{"formula": "beta-trisilicon tetranitride", "sg": "P6_3/m, No. 176", "case": "C_Si–C_Si, charge -1, spin 1/2, about C1 symmetry, nucleus: N with 1 C at 1.47 Å and 2 Si at 1.76 to 1.78 Å, 1.47 Å from the atom with the most spin", "xc": "PBEsol on HSE06 geometries", "remark": "this charge is never the stable one", "isotropic ¹⁴N hyperfine coupling a [MHz]": -2.17, "axial ¹⁴N hyperfine coupling b (A∥ = a + 2b) [MHz]": 2.39, "quadrupole coupling eQVzz/h of ¹⁴N [MHz]": -3.64, "net spin on the atom (in its Voronoi cell) [electrons]": 0.049}